Computed values

* wurtzite AlN with La on 33.3% of the cation sites, (0001) film at +3% biaxial strain, one quasi-random Al32La16N48 cell, single domain: r²SCAN (remark: not checked against measurements) e33 piezoelectric coefficient 1.51 C m⁻², e31 piezoelectric coefficient -0.60 C m⁻², e15 piezoelectric coefficient -0.65 C m⁻², clamped-film piezoelectric coefficient e31,f -1.26 C m⁻²
* wurtzite-structure GaN containing 8.33 at.% calcium and 8.33 at.% titanium relative to total cations, fully relaxed, single Ga40Ca4Ti4N48 SQS, single domain: HSE06 (remark: not checked against measurements) e33 piezoelectric coefficient 1.16 C m⁻², e31 piezoelectric coefficient -0.29 C m⁻², e15 piezoelectric coefficient -0.27 C m⁻², clamped-film piezoelectric coefficient e31,f -0.69 C m⁻²